First-principles data

formula, symmetry, functional, result
BaCu2CoSe4, Ama2, r²SCAN, mean on-site interatomic force constant (IFC) for Ba 55 N/m; mean on-site interatomic force constant (IFC) for Cu 83 N/m; mean on-site interatomic force constant (IFC) for Co 153 N/m; mean on-site interatomic force constant (IFC) for Se 106 N/m
GePtTe, "P2₁3, No. 198", r²SCAN, mean on-site interatomic force constant (IFC) for Pt 209 N/m; mean on-site interatomic force constant (IFC) for Ge 159 N/m; mean on-site interatomic force constant (IFC) for Te 178 N/m